Calculations on tetragonal YScCo4Si2B2 in P4/mmm, #123 with DFT-r2SCAN yield an energy of formation of -0.59 eV/atom. Calculations on zircon-type ThGeO4 with DFT-r2SCAN (remark: with a line 95% as strong at 827 cm⁻¹) yield a strongest Raman line between 700 and 1400 cm⁻¹ of 766 cm⁻¹. Calculations on cubic MgNiO2 in Fd-3m, #227 with r2SCAN+U yield a volume of 9.2 Å³/atom. With DFT-r2SCAN, we obtain for Cs2PbP2 in Ibam an energy of formation of -0.35 eV/atom.